First-principles data

Q: What does DFT-r2SCAN give for MgSiSbP (I2$_{1}$2$_{1}$2$_{1}$, #24)?
A: The E$_{form}$ is -0.27 eV per atom.

Q: What does DFT-r2SCAN give for Hf$_{2}$V$_{2}$C$_{3}$ (C2/m, #12)?
A: The incompressibility is 215 GPa.

Task: estimate the r2SCAN+rVV10 result for indium(II) telluride (Fm$\bar{3}$m, #225).
Answer: E$_{form}$ -0.39 eV per atom
Experiment gives InTe (I4/mcm) a formation enthalpy of -17.2 kcal/mol (298 K).

Q: What does DFT-r2SCAN give for the (10$\bar{1}$) facet of Sc$_{4}$GeTe$_{3}$ (P2/c, #13)?
A: The vacuum work function is 3.49 eV.

Task: estimate the DFT-HSE06 result for sphalerite (zinc(II) sulfide) (temperature: 300, grain: 20).
Answer: lattice thermal conductivity along the c axis at 300 K (BTE, HSE06) 35.35 W/(m K)
Experimentally, it has a thermal conductivity of 27 W/(m K) (m-ZnS grade).

Q: What does phonons at Γ and the response to a field (r2SCAN) give for Cu$_{2}$InAlO$_{4}$ (P$\bar{3}$m1, #164)?
A: The static dielectric constant ε$_{s}$ (AMSET input) is 9.2 and the effective energy of the polar optical phonons is 73 meV.

Q: What does r2SCAN+rVV10 give for Si$_{3}$As$_{4}$ (I$\bar{4}$2m, #121)?
A: The E$_{form}$ is -0.06 eV per atom.

Task: estimate the r2SCAN+rVV10 result for Tb$_{10}$In$_{3}$Bi$_{3}$ (P$\bar{6}$2m, #189) (remark: 4f moments left out; the magnetic order is undecided).
Answer: magnetic moment per atom 0.06 μB per atom